First-principles data

Q: What does ωB97X-D3(BJ) give for the transition state of the gas-phase oxidative addition Ru(cymene) + CH3OH → RuH(cymene)(CH3O) (singlet path; cymene: p-cymene)?
A: The O···H separation in the bond undergoing cleavage is 1.19 Å, the O–H Mayer BO (bond being broken) is 0.51, the Ru-O distance (forming bond) is 2.17 Å, the Mayer bond order of the forming Ru-O bond is 0.34, the Ru-H distance (forming bond) is 1.74 Å and the Mayer bond order of the forming Ru-H bond is 0.47.

Task: estimate the ωB97X-D3(BJ) result for the reactant complex of the gas-phase oxidative addition Mo(CH2CHCHCH2)2 + H2O → MoH(CH2CHCHCH2)2(OH) (triplet).
Answer: oxygen–hydrogen distance for the bond that the reaction cleaves 0.97 Å, Mayer bond order of the O–H bond broken in the reaction 0.95, r(Mo–O) for the bond made in the reaction 2.32 Å, Mayer bond order for the molybdenum–oxygen bond established in the course of the reaction 0.28, r(Mo–H) for the bond made in the reaction 2.71 Å and Mayer bond order for the molybdenum–hydrogen bond established in the course of the reaction 0.00